amorphous InGaZnO4 (cooled at 3 K/ps), O atom (bonded to 1 In and 2 Ga; 2.93 Å from the defect) at interstitial H (charge -1; as H on metal; nearest metals Zn at 1.7 Å, Zn at 1.9 Å, In at 2.2 Å, Ga at 2.7 Å and Ga at 3.1 Å)
functional: DFT (r2SCAN)
remark: not checked against measurements; a learned potential made the glass; usually not the lowest form at this charge; includes a lasting rearrangement of the glass; without the cell's charged background, about 0.2 eV higher per unit of positive charge; with the core hole its sign may differ
O 1s XPS binding energy shift (initial-state approximation) referenced to the mean of all O sites in the defect-free film: 0.43 eV
initial-state O 1s core-level binding energy shift relative to the same atom in the defect-free structure: -0.15 eV

amorphous Ga2O3, O atom (bonded to 3 Ga; 3.48 Å from the defect) at interstitial H (charge +1; as a hydroxyl; nearest metals Ga at 2.5 Å, Ga at 2.6 Å, Ga at 2.9 Å, Ga at 3.0 Å and Ga at 3.3 Å)
functional: DFT (r2SCAN)
remark: not checked against measurements; a learned potential made the glass; without the cell's charged background, about 0.2 eV higher per unit of positive charge; with the core hole its sign may differ
O 1s XPS binding energy shift (initial-state approximation) referenced to the mean of all O sites in the defect-free film: 0.82 eV
initial-state O 1s core-level binding energy shift relative to the same atom in the defect-free structure: 0.10 eV